compound; symmetry; case; method; remark; surface energy [J/m^2]; lab value
(11-20) MnNi₂Al₃ surface; P-3m1, no. 164; -; DFT-r2SCAN; -; 1.62; -
(10-13) Ti₂Fe₃Al surface; P6₃/mmc, no. 194; -; DFT-r2SCAN; -; 2.47; -
(100) MnPdPt₂ surface; P4/mmm, no. 123; -; DFT-r2SCAN; -; 1.98; -
(11-21) Nb₂Mn₃Be surface; P6₃/mmc, no. 194; -; DFT-r2SCAN; -; 2.45; -
(102) Mn₂HgGa surface; P4/mmm, no. 123; -; DFT-r2SCAN; -; 0.88; -
(100) orthorhombic BiSbSe₃ surface; -; -; r2SCAN+rVV10; -; 0.23; -
(101) NaCdP surface; P4/nmm, no. 129; -; DFT-r2SCAN; -; 0.47; -
BaY2S4; P-4m2; (112) surface; r2SCAN+rVV10; -; 0.81; -
NaCaNi2Ti8N12; C2/m; (40-1) surface; DFT-r2SCAN; -; 1.08; -
(10-10) Hf₂Ni₉Sn surface; P-3m1, no. 164; spin-paired calculation; DFT-PBEsol; -; 2.32; -
(01-15) Nb₃V₂Mn₇ surface; R3m, no. 160; -; DFT-r2SCAN; -; 2.42; -
Be4As2S; P42/nmc; (100) surface; r2SCAN+rVV10; -; 0.83; -
(110) diboron trioxide-II surface; -; -; r2SCAN+rVV10; -; 0.84; B2O3 (phase not stated): mean surface energy 0.096 J/m² (solid)
(11-1) BeB₁₀C₄ surface; C2, no. 5; -; DFT-r2SCAN; may be polar; 2.65; -
Ti6Ni5Ga; P-1; (12-3) surface; DFT-r2SCAN; -; 1.93; -
(310) MgVSiO₄ surface; Imma, no. 74; -; r2SCAN+U; may be polar; 1.72; -